First-principles data

- SiH4 on Ru(10-11): rev-vdW-DF2 (remark: some starts fell apart, so it may be short-lived) shortest Si–Ru bond length between adsorbate and surface 2.41 Å, shortest H–Ru bond length between adsorbate and surface 1.68 Å, maximum Si–H bond distance in the adsorbate 1.90 Å